## hcp tantalum [P6₃/mmc]
EAM (force field) results
remark: doubtful: it relaxed to a cell whose proportions differ from the given one's by over 8%; without LO-TO splitting
highest Γ-point phonon frequency: 127 1/cm